α-SnO (P4/nmm, No. 129), Pt atom occupying a Sn lattice site (Pt_Sn) by r2SCAN+rVV10 => Bader charge of the Pt atom in charge state 0 0.78 e
MgO (Fm-3m, No. 225), Pt in an interstitial position (Pt_i) by r2SCAN (remark: the guest may have taken a host atom's site) => Bader charge of the Pt atom in charge state +4 1.40 e
B4 ZnO, Pt atom occupying a Zn lattice site (Pt_Zn) by r2SCAN (remark: this charge state isn't settled) => Bader charge of the Pt atom in charge state +2 1.41 e, Bader charge of the Pt atom in charge state +1 1.14 e
t-ZrO2, Pt atom occupying a Zr lattice site (Pt_Zr) by r2SCAN => Bader charge of the Pt atom in charge state -4 -0.04 e
B-Ta2O5 (C2/c), Pt on Ta's site by r2SCAN => Bader charge of the Pt atom in charge state +3 2.16 e, Bader charge of the Pt atom in charge state +2 2.13 e, Bader charge of the Pt atom in charge state +1 2.05 e, Bader charge of the Pt atom in charge state 0 1.90 e, Bader charge of the Pt atom in charge state -1 1.79 e, Bader charge of the Pt atom in charge state -2 1.50 e
rhombohedral perovskite LaAlO3, Pt in an interstitial position (Pt_i) by r2SCAN => Bader charge of the Pt atom in charge state +3 0.88 e, Bader charge of the Pt atom in charge state +2 0.77 e, Bader charge of the Pt atom in charge state 0 -0.20 e
c-Si, Pt in an interstitial position (Pt_i) by r2SCAN (remark: may be far off, from a poor partition) => Bader charge of the Pt atom in charge state 0 -1.34 e
ZnInGaO4 (R3m), interstitial Pt by r2SCAN => Bader charge of the Pt atom in charge state +4 1.40 e, Bader charge of the Pt atom in charge state +2 0.73 e
sapphire (Al2O3), Pt atom occupying an Al lattice site (Pt_Al) by r2SCAN => Bader charge of the Pt atom in charge state +2 1.79 e, Bader charge of the Pt atom in charge state +1 1.60 e, Bader charge of the Pt atom in charge state 0 1.26 e, Bader charge of the Pt atom in charge state -1 0.90 e, Bader charge of the Pt atom in charge state -3 -0.28 e
CuAu-ordered Ga0.5Al0.5As (P-4m2, No. 115), Pt atom occupying a Ga lattice site (Pt_Ga), an ordered alloy by r2SCAN => Bader charge of the Pt atom in charge state +2 -0.29 e, Bader charge of the Pt atom in charge state -2 -0.47 e
β-Si3N4, Pt atom occupying a Si lattice site (Pt_Si) by r2SCAN => Bader charge of the Pt atom in charge state +2 1.32 e, Bader charge of the Pt atom in charge state +1 1.22 e, Bader charge of the Pt atom in charge state -3 0.04 e, Bader charge of the Pt atom in charge state -4 -0.44 e
2H-WSe2, Pt in an interstitial position (Pt_i) by r2SCAN+rVV10 => Bader charge of the Pt atom in charge state 0 -0.22 e
zinc-blende GaAs (F-43m), Pt on Ga's site by r2SCAN (remark: this charge state isn't settled) => Bader charge of the Pt atom in charge state +1 -0.34 e, Bader charge of the Pt atom in charge state -1 -0.46 e
hexagonal BN, Pt in an interstitial position (Pt_i) by r2SCAN+rVV10 => Bader charge of the Pt atom in charge state +1 0.30 e, Bader charge of the Pt atom in charge state 0 -0.08 e, Bader charge of the Pt atom in charge state -2 -0.80 e